When SiH3(NMe2) adsorbed on amorphous SiO2 with 4.1 OH per nm² (coverage 0.69 per nm², intact) is calculated with r2SCAN+rVV10 (remark: this method missed its lab check; one small patch, and a learned potential made the glass; the surface is metastable, as it has a lower form), the energy of adsorption, negative when adsorption is favorable is -0.82 eV.